Calculated properties

Calculations on GaAl4N5 (Immm, orthorhombic) with HSE06 yield a computed band gap of 4.5 eV.